HSE06 on r²SCAN geometries (VASP) gives the As_C substitutional defect at a (0001) double Shockley SF (DSSF) with (6,2) stacking in silicon carbide (SiC) (#186) (polytype: 4H, Zhdanov order: toward the Si face, charge: +1, reference: same defect at the bulk cubic site on the polar fault's lower-energy side) (remark: not checked against measurements; uncertain by about 0.01 eV from the potential step across the fault) a relative energy of the site with local cubic stacking 0.9 Å from the fault midplane on the cation-face side of 0.181 eV, a relative defect energy ΔE at a cubic (k) site 1.6 Å from the fault mid-plane towards the anion-polar face of 0.112 eV and a relative defect energy ΔE at a cubic (k) site 4.1 Å from the fault mid-plane towards the anion-polar face of 0.004 eV.
HSE06 on r²SCAN geometries (VASP) predicts that Sn_Ge at the (111) extrinsic stacking fault in germanium (Ge) (#227) (charge state 0, relative to its bulk site) (remark: not checked against measurements) has a site energy at 1.2 Å from the fault center (cubic stacking) of -0.011 eV, a site energy at 2.0 Å from the fault center (hexagonal stacking) of -0.028 eV and a site energy at 4.5 Å from the fault center (hexagonal stacking) of -0.029 eV.